DFT results

Q: What does HSE06 give for InLiTe4Zn2 (Pmn2_1)?
A: The magnetic moment is 0.00 μB/atom.

Task: estimate the r2SCAN result for B4FeNd (Pbam).
Answer: formation energy -0.45 eV/atom

Task: estimate the r2SCAN+rVV10 result for I7Rb3Zr2 (P-1).
Answer: mean surface energy of the equilibrium shape 0.18 J/m², share of the equilibrium shape on its main form of face 52 %, flatness of the equilibrium shape 2.17, elongation of the equilibrium shape 1.4, sphericity of the equilibrium shape 0.76 and formation energy of a 5 nm particle -1.283 eV per atom

Task: estimate the r2SCAN result for an interstitial He atom in C8Nb3Sc6 (P1).
Answer: binding energy of one added He atom -0.86 eV, volume that one added He atom takes up 3.2 Å³ and change of the cell's net moment with one He atom added -0.91 μB

Q: What does r2SCAN give for O8PbRh4 (R-3m)?
A: The formation energy is -0.91 eV/atom.

Q: What does the study of a defect (r2SCAN, against HSE06's band edges) give for an interstitial H atom in BeCuHgInTe4 (I-4)?
A: The defect's formation energy in mid-gap, under the growth that favours it is 1.87 eV.

Task: estimate the r2SCAN result for the (111) surface of Ni2CuAl (Fm-3m).
Answer: surface energy 2.32 J/m2

Task: estimate the r2SCAN result for Zr10As11 (P-6m2).
Answer: computed band gap 0.00 eV